Calculations on Li on Ga's site next to N on O's site in β-Ga2O3 (C2/m) (charge 0, spin 1/2, on the O site with 3 Ga at a mean 1.91 Å and the Ga site with 6 O at a mean 2.00 Å, about C1 symmetry, nucleus: Ga with 4 O at 1.80 to 1.96 Å, 2.78 Å from the atom with the most spin) with DD-PBE0 on HSE06 geometries yield a ⁶⁹Ga quadrupolar coupling constant C_Q of 45.7 MHz and a local spin population from Voronoi analysis of 0.000 electrons.
With DD-PBE0 on HSE06 geometries, we obtain for interstitial Mo in wurtzite GaN (P63mc) (charge +1, spin 1/2, about C3v symmetry, nucleus: Ga with 4 N at 1.93 to 1.95 Å, 3.78 Å from the atom with the most spin, mean of 3 alike) (remark: the sign means little, as η is near 1) a ⁶⁹Ga quadrupolar coupling constant C_Q of 2.32 MHz.